Computed values

Ni2Pt3 in P-1 was studied in r2SCAN, where its slope of ln(magnetic moment) vs. ln(volume) equals 0.59 and its K equals 226 GPa.
Within r2SCAN, TmMn2 in P63/mmc (remark: 4f moments left out) is found to have a slope of ln(magnetic moment) vs. ln(volume) of 0.72 and a K of 58.3 GPa.
Within r2SCAN+rVV10, Ag2MgSbSe4 in I-4 is found to have a slope of ln(magnetic moment) vs. ln(volume) of 7.72 and a K of 49.1 GPa.
Within r2SCAN, Fe3NiRh4 in Pmmm is found to have a slope of ln(magnetic moment) vs. ln(volume) of 0.44 and a K of 209 GPa.
Nb3Mn5Co3Al in P3m1 was studied in r2SCAN, where its slope of ln(magnetic moment) vs. ln(volume) equals 2.65 and its K equals 140 GPa.
Within r2SCAN, Y3WAl3Ge2 in P-62m is found to have a slope of ln(magnetic moment) vs. ln(volume) of 0.92 and a K of 92.1 GPa.
La6NiAg in I4/mmm was studied in r2SCAN, where its slope of ln(magnetic moment) vs. ln(volume) equals 1.24 and its K equals 35.6 GPa.
Within r2SCAN, Mn3Al4Si2 in C2 is found to have a slope of ln(magnetic moment) vs. ln(volume) of 3.92 and a K of 89.0 GPa.
Hf3Fe2In in P4/mmm was studied in r2SCAN, where its slope of ln(magnetic moment) vs. ln(volume) equals 2.13 and its K equals 120 GPa.
ordered Zr0.5Ti2.5Mn2 in P4/mmm was studied in r2SCAN, where its slope of ln(magnetic moment) vs. ln(volume) equals 5.83 and its K equals 94.1 GPa.
MoNi6Pd in P4/mmm was studied in r2SCAN, where its slope of ln(magnetic moment) vs. ln(volume) equals 4.39 and its K equals 222 GPa.
Within r2SCAN, ZrCo4Zn in F-43m is found to have a slope of ln(magnetic moment) vs. ln(volume) of 1.25 and a K of 164 GPa.
Heusler Fe2TiSn in Fm-3m was studied in r2SCAN, where its slope of ln(magnetic moment) vs. ln(volume) equals 1.69 and its K equals 131 GPa.
Within r2SCAN, V4ZnC2Sb in P-6m2 is found to have a slope of ln(magnetic moment) vs. ln(volume) of 4.76 and a K of 152 GPa.
Within r2SCAN, La5Y2In4 in P2/m is found to have a slope of ln(magnetic moment) vs. ln(volume) of 2.39 and a K of 43.5 GPa.
Within r2SCAN, Ti5CrFe4 in P4/mmm is found to have a slope of ln(magnetic moment) vs. ln(volume) of 4.89 and a K of 184 GPa.
Within r2SCAN, CoIr2Al4 in R-3m is found to have a slope of ln(magnetic moment) vs. ln(volume) of 2.90 and a K of 173 GPa.
Within r2SCAN, Ti4Zn5Ga in C2/m is found to have a slope of ln(magnetic moment) vs. ln(volume) of 1.21 and a K of 112 GPa.
Within r2SCAN, FeIr2Pt in I-4m2 is found to have a slope of ln(magnetic moment) vs. ln(volume) of 0.59 and a K of 288 GPa.
TiNiRuAl in F-43m was studied in r2SCAN, where its slope of ln(magnetic moment) vs. ln(volume) equals 3.05 and its K equals 197 GPa.
Within r2SCAN, HfMnFe in Imma is found to have a slope of ln(magnetic moment) vs. ln(volume) of 1.91 and a K of 126 GPa.
Within r2SCAN, Sc6Mn2Sn in Immm is found to have a slope of ln(magnetic moment) vs. ln(volume) of 1.17 and a K of 61.9 GPa.
Within r2SCAN, MnFe6Ga6 in Immm is found to have a slope of ln(magnetic moment) vs. ln(volume) of 0.78 and a K of 127 GPa.
Within r2SCAN, CaLa5Mg4 in P4/mmm is found to have a slope of ln(magnetic moment) vs. ln(volume) of 1.05 and a K of 29.6 GPa.